Simulation summary

Y2Pt4In3 (P-3m1, No. 164) by r²SCAN-L → density of states N(E) averaged over approximately E_F ± 0.2 eV 0.465 states/eV per atom
GaTaO4 (P1, No. 1) by AM05 (remark: doubtful: it includes the strain energy of another functional's geometry) → formation enthalpy -2.51 eV atom⁻¹